DFT results

Y₂Mn₃RuSi₄ [P4̄m2, tetragonal] / PBEsol+DMFT / largest lasting moment of a d shell in the paramagnet: 2.465 μB / largest instantaneous moment of a d shell: 2.872 μB
Y₃Ni₂MnAl₃ [P6̄2m, hexagonal], (0001) plane strained biaxially by -2.25% / PBEsol+DMFT / largest lasting moment of a d shell in the paramagnet: 2.684 μB / largest instantaneous moment of a d shell: 3.029 μB
Zr₃NiO [Cmcm, orthorhombic], (001) plane strained biaxially by -1% / PBEsol+DMFT / largest lasting moment of a d shell in the paramagnet: 0.053 μB / largest instantaneous moment of a d shell: 1.058 μB / mass enhancement of the quasiparticles: 1.056
Mo₈Co [I4/mmm, tetragonal] / PBEsol+DMFT / largest lasting moment of a d shell in the paramagnet: 1.209 μB / largest instantaneous moment of a d shell: 1.762 μB
Sr₂Fe₄GeP₃ [Amm2, orthorhombic], sheared by +2.25% between the [100] and [010] axes / PBEsol+DMFT / largest lasting moment of a d shell in the paramagnet: 0.247 μB / largest instantaneous moment of a d shell: 1.707 μB / mass enhancement of the quasiparticles: 1.365
CoNi₂InSb [P6̄m2, hexagonal], -1.5% [11̄00] uniaxial strain / PBEsol+DMFT / largest lasting moment of a d shell in the paramagnet: 0.225 μB / largest instantaneous moment of a d shell: 1.346 μB / mass enhancement of the quasiparticles: 1.475
Mn6ZnSnN2 [P4/mmm] / PBEsol+DMFT / largest lasting moment of a d shell in the paramagnet: 1.577 μB / largest instantaneous moment of a d shell: 2.462 μB / mass enhancement of the quasiparticles: 3.664
YTi₂Co₂ [I4/mmm, tetragonal] / PBEsol+DMFT / largest lasting moment of a d shell in the paramagnet: 0.103 μB / largest instantaneous moment of a d shell: 1.641 μB / mass enhancement of the quasiparticles: 1.163
Cr2Ir3Pt3 [Fmmm], on the lattice of Cr2Co3Ir3 / PBEsol+DMFT / largest lasting moment of a d shell in the paramagnet: 1.501 μB / largest instantaneous moment of a d shell: 2.458 μB / mass enhancement of the quasiparticles: 2.193
ZrTiIr [Imma] / PBEsol+DMFT / largest lasting moment of a d shell in the paramagnet: 0.133 μB / largest instantaneous moment of a d shell: 1.601 μB / mass enhancement of the quasiparticles: 1.080
Y2Ir2Co [Immm], at 5 GPa / PBEsol+DMFT / largest lasting moment of a d shell in the paramagnet: 0.942 μB / largest instantaneous moment of a d shell: 1.645 μB / mass enhancement of the quasiparticles: 2.178
WRh₂Ga [I4/mmm, tetragonal] / PBEsol+DMFT / largest lasting moment of a d shell in the paramagnet: 0.054 μB / largest instantaneous moment of a d shell: 1.239 μB / mass enhancement of the quasiparticles: 1.060
La₂MnZnAs₂S₂ [P4̄m2, tetragonal] / PBEsol+DMFT / largest lasting moment of a d shell in the paramagnet: 4.572 μB / largest instantaneous moment of a d shell: 4.623 μB
Nb2V2C3N [R-3m] / PBEsol+DMFT / largest lasting moment of a d shell in the paramagnet: 0.076 μB / largest instantaneous moment of a d shell: 1.744 μB / mass enhancement of the quasiparticles: 1.153
TiAgAl3 [P3m1] / PBEsol+DMFT / largest lasting moment of a d shell in the paramagnet: 0.284 μB / largest instantaneous moment of a d shell: 1.712 μB / mass enhancement of the quasiparticles: 1.173
FePt₆Zn [P4/mmm, tetragonal] / PBEsol+DMFT / largest lasting moment of a d shell in the paramagnet: 2.826 μB / largest instantaneous moment of a d shell: 2.985 μB